Simulation summary

r2SCAN-D4/SMD//B3LYP-D4 predicts that the GeF3-OSiH3 + H3O⁺ acid hydrolysis reaction (aqueous, Ge-O cleavage, SiGe oxide cluster model) (extra explicit waters: 3, etchant: 1 M, mechanism: associative) (remark: this method missed its lab check) has a Gibbs energy of the first intermediate relative to the separated reactants (adduct, 25 °C) of 11.5 kJ/mol, a Gibbs energy of the second transition state relative to the separated reactants (Ge-O forms, 25 °C) of 13.8 kJ/mol, a Gibbs energy of the second intermediate relative to the separated reactants (adduct, 25 °C) of -14.2 kJ/mol, a Gibbs energy of the third transition state relative to the separated reactants (H transfer, 25 °C) of 4.7 kJ/mol, a Gibbs energy of the third intermediate relative to the separated reactants (adduct, 25 °C) of -11.4 kJ/mol and a Gibbs energy of the fourth intermediate relative to the separated reactants (adduct, 25 °C) of -5.8 kJ/mol.
r2SCAN-D4/SMD//B3LYP-D4 gives the aqueous Si(SiH3)2(OH)-H + OH⁻ reaction (Si-H cleavage, Si cluster model) (extra explicit waters: 3, etchant: 1 M, mechanism: associative) (remark: this method missed its lab check) a Gibbs energy of the first intermediate relative to the separated reactants (adduct, 25 °C) of 16.6 kJ/mol and a Gibbs energy of the second intermediate relative to the separated reactants (with the bond broken and a new group on the center, 25 °C) of 16.7 kJ/mol.